Computed values

* LiUO3 (R3c), Na substituting for Li, 1 in 8: GGA-PBEsol lattice parameter along the a axis 5.459 Å, c lattice constant 14.91 Å, average nearest-neighbor distance at the 3-coordinate dopant site 2.204 Å, relative change in mean atomic volume 1.945 %
* cubic Ba2TiFeO6 (Fm-3m, No. 225): SOGGA density of states N(E) averaged over approximately E_F ± 0.4 eV 0.316 states/eV per atom, spin polarisation of the electronic states near the Fermi level 4.98 %, maximum site-projected spin moment 2.939 μ_B
* CoCuSn3 (P63mc): MACE-MPA-0 (machine-learned potential) speed of sound (shear waves, polycrystal) 1.989 km/s, θ_D from the mean sound velocity 245.1 K
* monoclinic Sr5N2S2(0 1 0) (C2/m, No. 12), thickness t = 9.7 Å: HISS EA 1.8 eV
* trigonal W2SSeTe2 (P3m1, No. 156), Vac_W^× (next to 3 S and 3 Se), 24-atom host supercell: TPSSh total spin magnetic moment of the cell 0.001 μ_B, maximum site-projected spin moment 0.031 μ_B
* PtSeTe (P21/m), neutral Pt vacancy, 24-atom cell: r2SCAN meta-GGA density of states N(E) averaged over approximately E_F ± 0.4 eV 0.325 states/eV per atom
* SrInAlTe4, slab cut parallel to the (100) plane, approximately 12 Å thick, indexed in the ordered unit cell, with Se on the outermost Te sites: optB88-vdW VBM depth below vacuum 5.6 eV
* monoclinic Rb2NbBr2I4 (C2/m, No. 12): GGA-PBEsol arithmetic mean of the Voigt and Reuss shear moduli 5.57 GPa, Hill-averaged Young's modulus 14.48 GPa, Hill-averaged Poisson ratio 0.300, longitudinal wave speed c_L in a polycrystal 2.045 km/s, speed of sound (shear waves, polycrystal) 1.092 km/s, θ_D from the mean sound velocity 109.2 K